Cu2InSi (P21/m), (100) surface, 7.9 Å film by N12 -> E$_{vac}$ − E$_F$ 4.29 eV
triclinic vanadium titanium oxide (V$_2$Ti$_2$O$_7$) (No. 2), (010) surface, 10.0 Å thick by DFT-PBEsol -> E$_{vac}$ − E$_F$ 5.18 eV
tetragonal intermetallic MgPtIn (100) surface (No. 107), 5.2 Å thick by DFT-PBEsol -> E$_{vac}$ − E$_F$ 4.16 eV
BaCoF6 (R-3m), (11-20) surface, 10.9 Å film by DFT-PBEsol (remark: doubtful) -> E$_{vac}$ − E$_F$ 7.46 eV
monoclinic intermetallic Mg$_2$YGa$_4$ (001) surface (No. 15), 14.4 Å thick by DFT-r2SCAN -> E$_{vac}$ − E$_F$ 3.84 eV
monoclinic tin telluride (Sn$_5$Te$_6$) (No. 12), (110) surface, 18.6 Å thick by DFT-HSE06 -> E$_{vac}$ − E$_F$ 4.78 eV
BaAuSn3 (I4mm), (100) surface, 5.0 Å film by DFT-PBEsol -> E$_{vac}$ − E$_F$ 4.03 eV
monoclinic zirconium niobium carbide (Zr$_5$NbC$_5$) (No. 12), (100) surface, 9.8 Å thick by DFT-r2SCAN -> E$_{vac}$ − E$_F$ 3.26 eV